Simulation summary

A complex of magnesium substituting for indium and tin substituting for indium in cubic In₂O₃ (charge +1, spin 1/2, on the In site with 6 O at a mean 2.18 Å and the In site with 6 O at a mean 2.19 Å, about C1 symmetry, nucleus: In with 6 O at 2.16 to 2.29 Å, 2.29 Å from the atom with the most spin) was studied in PBEsol on HSE06 geometries, where its CQ(¹¹⁵In) equals 154 MHz and its ∫(ρ↑ − ρ↓) dV over the atom's Voronoi cell equals -0.004 electrons.